Sn5S8Se2 (P-3m1), Cl substituting for S (site 3 of 4), 1 in 24 by r2SCAN+D3(BJ) (remark: doubtful) -> net spin magnetization integrated over the cell 0.256 μ_B, maximum local spin moment 0.024 μ_B
ordered Mg₀.₂Cd₀.₈Se₀.₄Te₀.₆(010) (#8), slab thickness = 8.9 Å by HISS -> calculated band gap Eg 2.71 eV
CuMoO₄-III(010), slab thickness = 14.5 Å by PBEsol (remark: not the ground state) -> spin polarisation near the Fermi level -39.42 %
V3Mo2Ru (P4/mmm), (110) surface, 4.3 Å film by PBEsol (remark: doubtful) -> mean density of states in a window of roughly ±0.2 eV centred on EF 1.373 states/eV per atom
Ti2V3Si4 (P21/c), (100) surface, 12.1 Å film by PBEsol -> work function Φ 4.82 eV
ordered Sn₀.₂₅Ge₀.₇₅Se₀.₇₅Te₀.₁₂₅S₀.₁₂₅ (#44) by BEEF-vdW (remark: doubtful) -> orientationally averaged effective hole mass (harmonic average) 0.162 m_e
La2AsSe (Pmmn) by r2SCAN -> mean density of states in a window of roughly ±0.4 eV centred on EF 0.393 states/eV per atom
ordered Mg₀.₅Cd₀.₅S (#115), neutral S vacancy (VS), 32 atoms/cell by r2SCAN+rVV10 -> calculated widest gap in the density of states around EF 2.483 eV, calculated energy of the lowest unoccupied state relative to the highest occupied state 2.483 eV
BeZnSe₂ (#31) by PET-MAD-S 1.6 (machine-learned potential) -> formation energy from the elements -0.89 eV/atom
WC-type NbN, substitutional Cd on the Nb site (CdNb), on 1 of 18 sublattice sites by LDA (remark: doubtful: it includes the strain energy of another functional's geometry) -> ΔE_sub 5.23 eV
TiS (#194) by TM -> mean density of states in a window of roughly ±0.4 eV centred on EF 0.607 states/eV per atom
Mg2TaPt3 (P4/mmm), (110) surface, 8.1 Å film by r2SCAN -> mean nearest-neighbour (NN) spacing 2.707 Å, slab thickness d between the centres of the outermost atoms 6.729 Å, shortest interatomic distance 2.644 Å